Task: estimate the BLYP result for the WMo₄ (100) surface in C2/m (12.9 Å film) (remark: doubtful: it includes the strain energy of another functional's geometry).
Answer: surface energy 2.31 J/m²